the breakup of surface-bound CCHC into adsorbed CHC and a C adatom on the (111) face of rhodium already carrying 4.0 carbon atoms per square nanometer (A = 1.01 nm²) was studied in r²SCAN+rVV10//rev-vdW-DF2 (remark: not checked against measurements; the layer rearranges into a higher form than its reference, and a lower one may exist; the slab's lower magnetic state isn't used), where its ΔE_rxn (species adsorbed separately) equals 0.48 eV.